Calculated properties

Within r2SCAN, carbon at a Σ19 [11̄0](116) symmetrical tilt grain boundary in body-centered cubic tungsten (interstitial site, solute coverage 3.23 atoms/nm²) is found to have a shortest C-W distance of 2.24 Å, a Bader charge of the C solute of -1.67 e and an expansion normal to the boundary, relative to the clean one of 0.02 Å.